Computed values

With GGA-PBEsol, we obtain for ZnSiN2 in R-3m (8 GPa) a computed lowest direct bandgap of 2.949 eV.